Compound, Symmetry, System, Method, Remark, Transition level ε(2+/4+) measured from the VBM [eV], Pressure coefficient of the (+4/+2) charge transition level with respect to the valence band edge [meV/GPa], "Pressure dependence of the (+4/+2) level depth below E_C, d(E_C − E_T)/dP [meV/GPa]"
HfO2, "Pca21, #29", "vacancy–vacancy defect pair (V_O–V_O), most stable configuration of each charge state", DD-r2SCAN, the pair may not be bound; a doubtful electronic state; its two charges lie on unlike sites or axes; not checked against measurements, 4.09, -2, 13